With HSE, we obtain for the H-S pair (Hᵢ–S(N)) in zinc-blende boron nitride (charge +1, spin 1/2, about Cs symmetry, nucleus: B with 1 H at 1.34 Å, 2 N at 1.46 Å and 1 S at 1.72 Å, with the most spin) (remark: this charge is never the stable one; in a test radical the isotropic part was over 25% off the all-electron value) a smallest-magnitude ¹¹B A-tensor principal component of 7.54 MHz, a middle ¹¹B hyperfine tensor eigenvalue (ordered by magnitude) of 10.5 MHz, a largest-magnitude principal value of the ¹¹B hyperfine tensor of 142 MHz and a core contribution to A_iso(¹¹B) of -66.9 MHz.